PBEsol run on trigonal NaGeSb (P3m1, no. 156) finished: VRH shear modulus G = 17.99 GPa, aggregate Young's modulus Y (VRH) = 44.99 GPa, elastic tensor component C11 = 75.17 GPa, elastic tensor component C12 = 19.33 GPa, elastic tensor component C13 = 15.31 GPa, elastic tensor component C33 = 37.08 GPa
r2SCAN+D3(BJ) run on SnPtS3Se (Cm), +1% uniaxial strain along [001] finished: lattice parameter along the a axis = 13.10 Å, b = 3.629 Å, c lattice constant = 6.350 Å, theoretical density = 6.092 g/cm³, mean nearest-neighbor separation = 2.452 Å, minimum first-shell distance around Sn = 2.558 Å
HSE06 run on orthorhombic TaVSn (Imma, no. 74) (remark: doubtful: it includes the strain energy of another functional's geometry) finished: formation energy per atom = 0.05 eV/atom
OFR2 run on rhombohedral AuGePSe (R3m, no. 160) finished: electronic DOS in a window of about ±0.2 eV centered on the Fermi energy = 0.189 states/eV per atom, average vF = 4.371 10⁵ m/s